We ran DFT-r2SCAN on an In atom (with a share of the trapped electrons; neighbours O at 2.18, 2.19, 2.20 and 2.22 Å; nearest metal In at 2.85 Å; 2.13 Å from the defect) at an O vacancy holding one H (charge -1; as H on metal; the missing O was bonded to 2 In and 1 Ga; nearest metals In at 1.9 Å, Ga at 1.9 Å, In at 2.1 Å, Zn at 3.9 Å and Zn at 3.9 Å) in amorphous InGaZnO4 of low density (5.53 g/cm³) (remark: not checked against measurements; a learned potential made the glass; metals trap two of the electrons, and in HSE06 such forms are almost never as stable as charge +1; without the cell's charged background, about 0.2 eV higher per unit of positive charge; with the core hole its sign may differ) and found that its ΔE_B(In 1s, initial state) with respect to the pristine-film In average is 0.08 eV and its In 1s binding energy shift without final-state effects, relative to the same atom in the absence of the defect is 0.13 eV.